| Formula | Space group | System | Method | Remark | Result |
|---|---|---|---|---|---|
| the gas-phase dissociative electron attachment e⁻ + ReO2 → ReO⁻ + O | - | - | CCSD(T)//ωB97X-D3(BJ) | not checked against measurements | thermochemical threshold at 0 K 5.17 eV |
| InGaZnO<sub>4</sub> | P2/m, no. 10 | Re at the Ga position (Re<sub>Ga</sub>), Ga and Zn ordered in rows, charge +3, spin 1/2, about Cs symmetry, nucleus: O with 1 Re at 1.81 Å and 2 Zn at 2.11 to 2.12 Å, 1.81 Å from the atom with the most spin | DFT-HSE06 | - | integrated p spin density inside the atomic PAW sphere 0.083 electrons |
| zinc blende AlN with Lu on 8.33% of the cation sites | - | stress-free, one quasi-random Al44Lu4N48 cell | r2SCAN+rVV10 | not checked against measurements | ΔE relative to wurtzite 59.3 meV per formula unit |
| two-atom system of uncharged Mg and Tl in free space | - | energy: CM frame, scattering: classical, potential: repulsive part, state: lowest found | scalar-relativistic ωB97M-V | not checked against measurements | momentum-transfer cross section at 100 eV 4.08 Å²; momentum-transfer cross section at 300 eV 2.48 Å²; momentum-transfer cross section at 1000 eV 1.26 Å²; momentum-transfer cross section at 3000 eV 0.630 Å² |
| substitutional N at the O site in a-InGaZnO with In:Ga:Zn = 2:1:3 | - | mean across sites, E<sub>F</sub> at CBM, reservoirs ½N<sub>2</sub> and ½O<sub>2</sub> | DFT-HSE06 | a learned potential made the glass; not checked against measurements, and a related check on crystals missed; a single hole may be bound too weakly | defect formation energy, q = 0 4.72 eV |
| Co_Rh at the Σ5 (310)[001] STGB of CsCl-type RhAl | - | Rh substitutional site, 2.1 Å off the boundary plane, 1 solute/0.84 nm² | DFT-r2SCAN | not checked against measurements | E<sub>seg</sub> relative to a substitutional site in bulk RhAl (negative if bound) 0.20 eV |
| gas-phase dissociation WO2(OiPr)2⁻ → WO2(OiPr)⁻ + OiPr | - | - | ωB97M-V//ωB97X-D3(BJ) | not checked against measurements | dissociation energy D_0 3.58 eV |
| clean Mo(110) surface | - | C atom (bonded to 2 H and 2 C; one of 2 alike) of intact adsorbed BuOH, θ = 0.89 nm⁻² | RPBE ΔSCF on r2SCAN+rVV10 geometries | not checked against measurements | core-level C 1s binding-energy shift (relative to C bonded to 2 H and 2 C in gaseous BuOH, 1.52 and 1.52 Å from its heavy neighbours, after adding the adsorbate-free surface's work function) -0.75 eV |
| O-covered Ir(111) (0.25 ML, fcc sites, 2×2) | - | N atom (bonded to 2 C and Zr; N-C 1.45 Å, N-Zr 2.11 Å) of intact adsorbed ZrCp(NMe2)3, θ = 0.98 nm⁻² | r2SCAN ΔSCF on r2SCAN+rVV10 geometries | its lab check passed, but had no case like this; the hole is probably overscreened in this small cell; a charge-transfer final state, so the main line may lie higher | N 1s core-level binding energy relative to E<sub>F</sub> (calibrated against one experimental peak) 397.23 eV |
| CrB-type CaSi | Cmcm | - | LAK | not checked against measurements | G/A (ballistic) across (111) 0.238 ×10¹⁵ S/m²; average Sharvin conductance per unit area over all plane orientations 0.211 ×10¹⁵ S/m² |
| otherwise H-saturated Ge(001)(2×1) | - | reaction Si3H8(g) → SiH(SiH3)2* + H* (dissociative adsorption) at the two atoms of one dimer (bare Ge and bare Ge), cell cross-section 2.56 nm² parallel to the surface | transition-state theory on rev-vdW-DF2//r2SCAN+rVV10 | r2SCAN+rVV10 missed its lab check on barriers | log10 of the number of barrier crossings per second per free site from the gas at 1 Torr, 300 °C -0.2; log10 of the number of barrier crossings per second per free site from the gas at 1 Torr, 400 °C -0.1; log10 of the number of barrier crossings per second per free site from the gas at 1 Torr, 500 °C 0.0; log10 k (s⁻¹) for barrier crossing from the adsorbed state, 300 °C 7.4; log10 k (s⁻¹) for barrier crossing from the adsorbed state, 400 °C 8.2; log10 k (s⁻¹) for barrier crossing from the adsorbed state, 500 °C 8.7 |
| dissociation of adsorbed BH into adsorbed B and H on W(110) | - | - | r2SCAN+rVV10//rev-vdW-DF2 | not checked against measurements | energy change of the surface reaction, each species adsorbed on its own -0.14 eV |
| Ga<sub>2</sub>O<sub>3</sub> (amorphous) | - | O atom (of a hydroxyl; neighbours Ga at 1.94 Å (which has 5 O), Ga at 1.97 Å (5 O); H at 0.968 Å; 0.97 Å from the defect) at interstitial H (charge +1; as a hydroxyl; nearest metals Ga at 2.4 Å, Ga at 2.5 Å, Ga at 3.0 Å, Ga at 3.3 Å and Ga at 3.4 Å) | HSE06 on r2SCAN geometries | such values missed their lab check; a learned potential made the glass; the sign means little, as η is near 1 | ¹⁷O QCC (C_Q) 7.83 MHz; η (EFG) 0.87 |
| α-cristobalite SiO<sub>2</sub>(101) with 4.9 single Si-OH groups per nm² | - | reaction O-SiMe3* + OH → O-SiMe2(OH)* + Me (ligand's substitution by a radical; following O-H* + SiMe3(NMe2) → O-SiMe3* + HNMe2; the grafted Si is bonded to one O of the surface), cell cross-section 1.63 nm² parallel to the surface | rev-vdW-DF2//r2SCAN+rVV10 | not checked against measurements | energy of adsorption before reaction, with negative values for bound states -0.23 eV; energy of the separated products relative to the separated reactants, at the best site found -2.09 eV |
| the reaction Ru(CH3)F4* + H* → RuF4* + CH4* on Ru(0001) | - | - | harmonic transition-state theory on RPBE//rev-vdW-DF2 | - | log10 of the forward rate constant in site⁻¹ s⁻¹ at 200 °C and unit coverages -1.2; log10 of the forward rate constant in site⁻¹ s⁻¹ at 300 °C and unit coverages 1.4; log10 of the forward rate constant in site⁻¹ s⁻¹ at 400 °C and unit coverages 3.3; base-10 logarithm of the per-site reverse rate constant in s⁻¹ at 300 °C and unit coverages -3.5 |
| direct dissociation of CN* to adsorbed C and adsorbed N over Rh(111) | - | - | rev-vdW-DF2 | - | TS C···N distance (bond cleavage) 1.84 Å; imaginary frequency of the transition state (magnitude, rigid slab) 332 cm-1; Bader charge on the adsorbate in the transition state (net) -0.86 e; E<sub>ZPE</sub>(TS) − E<sub>ZPE</sub>(IS) -0.05 eV |
| gas-phase dissociative electron attachment e⁻ + GaMe2(NHMe) → GaMe2⁻ + NHMe | - | - | CCSD(T)//ωB97X-D3(BJ) | not checked against measurements | thermochemical threshold at 0 K 2.74 eV |
| gas-phase reaction MoHBr4 → MoBr3 + HBr | - | - | transition-state theory on r2SCAN-D4//PBE0-D3(BJ) | not checked against measurements; the products need a change of spin | log10[k∞(200 °C)/s⁻¹] -0.3; log10[k∞(300 °C)/s⁻¹] 2.2; log10[k∞(400 °C)/s⁻¹] 4.0 |
| Si2CN4 | Aea2 | Sb on Si's site | DFT-HSE06 | this charge state isn't settled | d<sub>min</sub>(Sb–N), q = +1 1.93 Å; magnitude of the Sb displacement from its lattice site for defect charge +1 0.18 Å; d<sub>min</sub>(Sb–N), q = 0 2.01 Å; magnitude of the Sb displacement from its lattice site for defect charge 0 0.49 Å; d<sub>min</sub>(Sb–N), q = -1 2.07 Å; magnitude of the Sb displacement from its lattice site for defect charge -1 0.67 Å |
| the gas-phase dissociative ionization e⁻ + W(CO)(PH3) → W(PH3)⁺ + CO + 2 e⁻ | - | - | ωB97M-V//ωB97X-D3(BJ) | not checked against measurements | thermochemical threshold at 0 K 7.58 eV |
| sixth intermediate in the aqueous cleavage of the Si-N bond of Si(NH2)F2-NHSiH3 (a cluster model of silicon nitride) by F⁻ | - | 3 further explicit waters, etchant at 1 mol/L, associative path; at this point: adduct | B3LYP-D4/C-PCM | - | length of the Si–N bond to the leaving group 2.050 Å; length of the new Si-O bond 1.752 Å; ∠(new ligand–central atom–leaving group) 89 ° |
| aqueous cleavage of the Si-C bond of Si(OH)3-CH=CH2 (a cluster model of a low-k film, as made or after a plasma) by water | - | +3 explicit H2O, pure H2O, direct, no adduct | ωB97M-V/SMD//B3LYP-D4 | this method missed its lab check; the change with temperature is unreliable; a lower path may exist | maximum Gibbs energy rise from the reactants or any minimum to a later transition state at 80 °C 175.8 kJ mol⁻¹; log10(k<sub>Eyring</sub>/s⁻¹) per bond at 80 °C in pure water -13.1; maximum Gibbs energy rise from the reactants or any minimum to a later transition state at 160 °C 190.1 kJ mol⁻¹; log10(k<sub>Eyring</sub>/s⁻¹) per bond at 160 °C in pure water -10.0 |
| M-phase (P21/c) Hf<sub>0.5</sub>Zr<sub>0.5</sub>O<sub>2</sub> (001) film with 2 layers of metal ions and vacuum on both sides | - | alternating Hf/Zr layers, 2 substitution(s) of 2 F for one O per 27 Å² cell on each side | LDA on r2SCAN+rVV10 geometries | not checked against measurements | E<sub>surf</sub> (mean of both faces, relative to the crystal and free HF and H2O at 0 K) -1.04 J m-2; total energy referenced to the monoclinic (P21/c) bulk crystal and isolated HF and H<sub>2</sub>O at T = 0 K -861.8 meV per cation; polymorph energy of the bulk from which the slab was cut, measured from the monoclinic (P21/c) bulk 0.3 meV per cation; reaction energy relative to the bare film per O replaced by 2 F, consuming HF and releasing H<sub>2</sub>O (negative if favorable) -2.582 eV; abs(E<sub>vac</sub>(top face) − E<sub>vac</sub>(bottom face)) 0.10 eV |
| indium gallium oxide (amorphous, 3 In per 1 Ga) | - | O atom (of a hydroxyl; neighbours In at 2.08 Å (which has 6 O), In at 2.17 Å (6 O), In at 2.18 Å (6 O); H at 1.058 Å; 1.06 Å from the defect) at interstitial H (charge -1; as a hydroxyl; nearest metals Ga at 2.5 Å, Ga at 2.5 Å, In at 2.5 Å, In at 2.6 Å and In at 2.7 Å) | HSE06 ΔSCF on r2SCAN geometries | a learned potential made the glass; metals trap two of the electrons, and in HSE06 such forms are almost never as stable as charge +1; without the cell's charged background, about 0.2 eV higher per unit of positive charge | O 1s core-level binding energy shift relative to the O average in the defect-free film 0.77 eV |